{"formula": "a-ZrO₂/a-Al₂O₃ interface with a nearby oxygen vacancy", "case": "5.2 Å into the a-Al₂O₃ from interface 1", "xc": "DFT-HSE06", "remark": "one site in one model; shallow levels aren't counted; a nearby site is lower; a lower state of another sort isn't counted; a lower structure may be missing", "stable charge with the Fermi level at the VBM of amorphous ZrO2 [e]": 2, "stable charge with the Fermi level at the CBM of amorphous ZrO2 [e]": 0.00}